Compound  Space group  Case  Functional  Remark  Surface energy σ [J m-2]
tetragonal NbRh  P4/mmm  (110) face, 8.0 Å film  PBEsol  -  2.79
anatase-type SnO2  I41/amd  (100) surface, 4.0 Å film  LDA  -  1.11
trigonal Pb3SeTe2  P-3m1  (10-10) face, 3.9 Å film  PBE  -  0.42
ScAlAs2  R-3m  (11-20) surface, 3.8 Å film  PBE  -  0.61
orthorhombic ordered Nb0.5Ta0.5  Cmmm  (100) face, 4.9 Å film  PBE  doubtful: it includes the strain energy of another functional's geometry  2.36
orthorhombic Mg2ZnO3  Immm  (010) face, 6.3 Å film  rigid-ion Morse (force field)  -  1.07
hexagonal NiFe  P-6m2  (11-20) face, 7.5 Å film  PBE  -  2.18
delafossite PdCoO2  R-3m  (11-20) face, 5.6 Å film  PBEsol  -  1.76